First-principles data

the gas-phase reaction GaCl2(iPr-amd) → GaCl2 + iPr-amd (iPr-amd: N,N'-diisopropylacetamidinato) was studied in a collision-limit estimate on r2SCAN-D4//PBE0-D3(BJ) (remark: not checked against measurements), where its upper-bound log10 k(p→∞) at 200 °C, with k in s⁻¹ equals -22.8, its upper-bound log10 k(p→∞) at 300 °C, with k in s⁻¹ equals -15.2 and its upper-bound log10 k(p→∞) at 400 °C, with k in s⁻¹ equals -9.8.

Within a collision-limit estimate on PBE0-D3(BJ), the gas-phase reaction Sn(iPrCp)2 → Sn(iPrCp) + iPrCp (remark: not checked against measurements) is found to have an upper-bound log10 k(p→∞) at 200 °C, with k in s⁻¹ of -7.3, an upper-bound log10 k(p→∞) at 300 °C, with k in s⁻¹ of -2.3 and an upper-bound log10 k(p→∞) at 400 °C, with k in s⁻¹ of 1.2.

the gas-phase reaction Ru(C5Me5)2 → Ru(C5Me5) + C5Me5 was studied in a collision-limit estimate on ωB97M(2)//PBE0-D3(BJ) (remark: not checked against measurements; far from the other functionals), where its upper-bound log10 k(p→∞) at 200 °C, with k in s⁻¹ equals -47.0, its upper-bound log10 k(p→∞) at 300 °C, with k in s⁻¹ equals -34.6 and its upper-bound log10 k(p→∞) at 400 °C, with k in s⁻¹ equals -25.9.

Within a collision-limit estimate on ωB97M(2)//PBE0-D3(BJ), the gas-phase reaction CuCp(N2) → CuCp + N2 (remark: not checked against measurements) is found to have an upper-bound log10 k(p→∞) at 200 °C, with k in s⁻¹ of 2.9, an upper-bound log10 k(p→∞) at 300 °C, with k in s⁻¹ of 5.4 and an upper-bound log10 k(p→∞) at 400 °C, with k in s⁻¹ of 7.2.

Within a collision-limit estimate on CCSD(T)//PBE0-D3(BJ), the gas-phase reaction GaCl2(OMe) → GaCl(OMe) + Cl (remark: not checked against measurements) is found to have an upper-bound log10 k(p→∞) at 200 °C, with k in s⁻¹ of -28.4, an upper-bound log10 k(p→∞) at 300 °C, with k in s⁻¹ of -20.5 and an upper-bound log10 k(p→∞) at 400 °C, with k in s⁻¹ of -14.9.

Within a collision-limit estimate on r2SCAN-D4//PBE0-D3(BJ), the gas-phase reaction GaH2(tBu) → GaH2 + tBu (remark: not checked against measurements) is found to have an upper-bound log10 k(p→∞) at 200 °C, with k in s⁻¹ of -7.9, an upper-bound log10 k(p→∞) at 300 °C, with k in s⁻¹ of -3.3 and an upper-bound log10 k(p→∞) at 400 °C, with k in s⁻¹ of -0.2.

Within a collision-limit estimate on PBE0-D3(BJ), the gas-phase reaction Bi(hmds)3 → Bi(hmds)2 + hmds (hmds: bis(trimethylsilyl)amido) (remark: not checked against measurements) is found to have an upper-bound log10 k(p→∞) at 200 °C, with k in s⁻¹ of -0.8, an upper-bound log10 k(p→∞) at 300 °C, with k in s⁻¹ of 3.6 and an upper-bound log10 k(p→∞) at 400 °C, with k in s⁻¹ of 6.6.

the gas-phase reaction W(C6H6)(CO)3 → W(CO)3 + C6H6 was studied in a collision-limit estimate on ωB97M(2)//PBE0-D3(BJ) (remark: not checked against measurements), where its upper-bound log10 k(p→∞) at 200 °C, with k in s⁻¹ equals -21.1, its upper-bound log10 k(p→∞) at 300 °C, with k in s⁻¹ equals -14.1 and its upper-bound log10 k(p→∞) at 400 °C, with k in s⁻¹ equals -9.3.

Within a collision-limit estimate on PBE0-D3(BJ), the gas-phase reaction HfCp(NEtMe)3 → HfCp(NEtMe)2 + NEtMe (remark: not checked against measurements) is found to have an upper-bound log10 k(p→∞) at 200 °C, with k in s⁻¹ of -18.6, an upper-bound log10 k(p→∞) at 300 °C, with k in s⁻¹ of -11.8 and an upper-bound log10 k(p→∞) at 400 °C, with k in s⁻¹ of -7.0.

Within a collision-limit estimate on ωB97M(2)//PBE0-D3(BJ), the gas-phase reaction Sr(guan)2 → Sr(guan) + guan (guan: N,N'-diisopropyl-2-dimethylamidoguanidinato) (remark: not checked against measurements) is found to have an upper-bound log10 k(p→∞) at 200 °C, with k in s⁻¹ of -21.8, an upper-bound log10 k(p→∞) at 300 °C, with k in s⁻¹ of -14.2 and an upper-bound log10 k(p→∞) at 400 °C, with k in s⁻¹ of -8.9.

the gas-phase reaction TiCl3(SH) → TiCl3 + SH was studied in a collision-limit estimate on CCSD(T)//PBE0-D3(BJ) (remark: not checked against measurements), where its upper-bound log10 k(p→∞) at 200 °C, with k in s⁻¹ equals -13.0, its upper-bound log10 k(p→∞) at 300 °C, with k in s⁻¹ equals -7.8 and its upper-bound log10 k(p→∞) at 400 °C, with k in s⁻¹ equals -4.1.

Within a collision-limit estimate on PBE0-D3(BJ), the gas-phase reaction InF2Cl → InFCl + F (remark: not checked against measurements) is found to have an upper-bound log10 k(p→∞) at 200 °C, with k in s⁻¹ of -28.6, an upper-bound log10 k(p→∞) at 300 °C, with k in s⁻¹ of -20.6 and an upper-bound log10 k(p→∞) at 400 °C, with k in s⁻¹ of -15.0.